With HSE06 hybrid DFT, we obtain for HfIrSn (space group F-43m) a C44 of 36.85 GPa, a ν (Hill average) of 0.373, a polycrystalline longitudinal sound velocity of 4.127 km s⁻¹, a polycrystalline shear wave velocity of 1.857 km s⁻¹ and a θD from the mean sound velocity of 225.7 K.

Calculations on Y4NS3 (space group Cmmm) with MACE-MPA-0 (machine-learned potential) yield a mean atomic volume of 20 Å³ per atom.